DFT results

- monoclinic HfO2, phosphorus at the hafnium position, charge 0, spin 1/2, about C1 symmetry, nucleus: Hf with 7 O at 2.03 to 2.23 Å, 3.44 Å from the atom with the most spin: PBEsol on HSE06 geometries (remark: this charge is never the stable one; the isotropic part lacks core polarization) A_iso(¹⁷⁷Hf) 14.6 MHz, axial part (A∥ − A_iso)/2 of the ¹⁷⁷Hf hyperfine tensor 1.70 MHz